Simulation summary

When In2Al2N3As [Cm] is calculated with HSE06, the average volume per atom is 15 Å³ per atom.

We ran WC on PdNiF6 (palladium nickel fluoride) [R-3] and found that its largest on-site spin moment is 1.563 Bohr magnetons.

When SrRu2SiP [I4mm] is calculated with LDA, the average volume per atom is 17 Å³ per atom.

When intermetallic TiPb [Cmcm] is calculated with r2SCAN, the density ρ is 9.656 g cm⁻³, the avg. NN distance rNN is 2.891 Å, the unit-cell edge length a is 4.097 Å, the unit-cell parameter b is 10.53 Å, the lattice constant c is 4.067 Å and the Ti-site bond length averaged over the 9 nearest neighbours is 2.964 Å.

We ran r2SCAN on Mg2Zn3S4Se [R3m] and found that its effective mass of electrons is 0.21 m₀.

We ran HISS on Ga3AlP3Sb [R3m] (remark: doubtful) and found that its effective mass of electrons is 0.38 m₀.

When Nb2RhNiCu2Al2 [P-4m2] is calculated with HSE06, the E_f is -0.4 eV atom⁻¹.

We ran r2SCAN on La2Al2TeSe3 [Pm] and found that its density ρ is 5.555 g cm⁻³, its avg. NN distance rNN is 2.680 Å, its unit-cell edge length a is 6.061 Å, its unit-cell parameter b is 4.193 Å, its lattice constant c is 8.190 Å and its cell angle beta (conventional cell) is 90.26 deg.